DFT results

When RbCsTe (space group #129) (-1.5% equibiaxial strain in (001)) is calculated with PBEsol, the lowest optical phonon at the zone centre (negative if imaginary) is 41.05 cm⁻¹, the mean electronic relative permittivity is 3.619, the long-wavelength refractive index (mean over directions) is 1.903 and the birefringence (extraordinary less ordinary index) is 0.011.
When Tl3Pd2 (space group #164) (-1.6% equibiaxial strain in (10-10)) is calculated with r2SCAN, the lowest optical phonon at the zone centre (negative if imaginary) is 52.15 cm⁻¹.
We ran PBEsol on Ca2ZrMnO6 (space group Fm-3m) (remark: not the ground state) and found that its lowest optical phonon at the zone centre (negative if imaginary) is -206.8 cm⁻¹.
We ran PBEsol on ordered In0.2Ga0.8As (space group #119) and found that its lowest optical phonon at the zone centre (negative if imaginary) is 47.56 cm⁻¹.
We ran r2SCAN on monoclinic zirconia (space group #14) (at 15 GPa) and found that its lowest optical phonon at the zone centre (negative if imaginary) is 192.5 cm⁻¹, its mean lattice thermal conductivity at 300 K is 17.98 W/(m K) and its mean lattice thermal conductivity at 300 K with a single isotope of each element is 18.25 W/(m K). As measured, ZrO2 (monoclinic, P21/c) at ambient pressure has a thermal conductivity of 7.1 W/(m K) (ceramic, 298 K).
When Au4Ti (space group #87) is calculated with PBEsol, the lowest optical phonon at the zone centre (negative if imaginary) is 72.37 cm⁻¹.
When AlCuNi (space group #63) (-2.4% equibiaxial strain in (010)) is calculated with PET-OMat-S (machine-learned potential), the lowest optical phonon at the zone centre (negative if imaginary) is 74.76 cm⁻¹.
We ran PBEsol on Sc2Ga3N5 (space group Imm2) and found that its lowest optical phonon at the zone centre (negative if imaginary) is 113.8 cm⁻¹, its mean electronic relative permittivity is 6.475, its mean lattice thermal conductivity at 300 K is 48.62 W/(m K), its mean lattice thermal conductivity at 300 K with a single isotope of each element is 50.66 W/(m K) and its long-wavelength refractive index (mean over directions) is 2.545.
We ran rev-vdW-DF2 on cinnabar (mercury sulfide) (space group #154) (+3% equibiaxial strain in (0001)) and found that its lowest optical phonon at the zone centre (negative if imaginary) is 37.34 cm⁻¹.
When FePtNi10 (space group C2/m) (-1.6% uniaxial strain along [010]) is calculated with PBEsol, the lowest optical phonon at the zone centre (negative if imaginary) is 110.3 cm⁻¹.
We ran r2SCAN on Hg3TeS2 (space group #5) (at the lattice parameters of Cd3TeS2) and found that its lowest optical phonon at the zone centre (negative if imaginary) is 26.20 cm⁻¹.
When VWTa2C4 (space group #38) is calculated with PET-OMat-S (machine-learned potential), the lowest optical phonon at the zone centre (negative if imaginary) is 130.4 cm⁻¹.
We ran PBEsol on Hg3SnSTe3 (space group #25) and found that its lowest optical phonon at the zone centre (negative if imaginary) is 12.43 cm⁻¹.
When Zn3Cd3S2Te4 (space group #8) is calculated with PBEsol, the lowest optical phonon at the zone centre (negative if imaginary) is 20.94 cm⁻¹.
We ran HSE06 on Mo4Nb (space group #166) and found that its lowest optical phonon at the zone centre (negative if imaginary) is 214.1 cm⁻¹.
We ran PBEsol on Ba2Pd3Ga (space group Pmm2) (on the lattice of Ba2Au3Ga) and found that its lowest optical phonon at the zone centre (negative if imaginary) is 46.54 cm⁻¹.